Computed values

crystal, symmetry, method, DOS within ~0.2 eV of E_F [states/eV per atom], spin polarization near E_F [%], G_Hill [GPa], E_VRH [GPa], second-order elastic constant C11 [GPa], second-order elastic constant C12 [GPa]
Co₄NiCu, #174, r2SCAN, 0.733, -62.42, 71.58, 192.9, 303.9, 213.3